First-principles data

Formula, Space group, System, Theory, Remark, Result
GaAlAu2Ge2Se8, C2, -, TM, doubtful: it includes the strain energy of another functional's geometry, energy of mixing from AuGaGeSe4 and AuAlGeSe4 in the I-4 structure 0.189 meV/atom
AgLaSrTe3, P21/m, -, DFT (r2SCAN), -, elastic Debye temperature 180.6 K
PtRu6Nb5, C2/m, "substitutional Ta on the Nb site (Ta_Nb) (site 3 of 3), 1 out of 10", vdW-DF-C09, -, density of states within about 0.4 eV of the Fermi level 0.764 states/eV per atom
AlRh2Mg, P4/mmm, "(110) surface plane, 8.5-Å-thick slab", PET-OMAD-S (machine-learned potential), -, surface energy 1.96 J/m²
Cd8Se7Te, Pm, "neutral antisite Se on the Cd sublattice (Se_Cd) (site 5 of 6), 32-atom supercell, referenced to the pure elements", DFT-PBEsol, -, formation energy 2.61 eV
VHf3Se6Te2, Pm, "nanosheet, 1 layer thick", r2SCAN+D3(BJ), -, work function 5.62 eV
K2RbP, Fm-3m, -, hybrid DFT (HSE06), doubtful, hole mass (harmonic mean over directions) 1.118 m_e
IrK2Cl2Br4, C2/m, "(001) surface plane, 5.8-Å-thick slab", DFT (r2SCAN), -, mean distance to the nearest neighbour 2.596 Å; distance between the film's outermost nuclei 2.930 Å; shortest distance between two atoms 2.320 Å
TiZrSb2, P21, "neutral Zr vacancy (V_Zr), simulation box of 32 atoms", DFT (r2SCAN), -, density of states within about 0.4 eV of the Fermi level 0.589 states/eV per atom
Pd2Pt2SiGe, Imma, -, hybrid DFT (HSE06), -, formation energy -0.73 eV per atom
AlAg2NaF6, R-3, "neutral interstitial H atom (H_i), simulation box of 30 atoms", DFT-PBEsol, -, calculated widest gap near the Fermi level 1.122 eV; calculated gap between filled and empty levels 0.061 eV
Sr5Zn2, C2/c, "(001) surface, 8.1 Å film", DFT-PBEsol, -, work function 2.71 eV